First-principles data

formula  space group  functional  valence band maximum below the vacuum level [eV]
hexagonal BiAgBa(10-11) surface  P63/mmc, No. 194  r2SCAN  2.7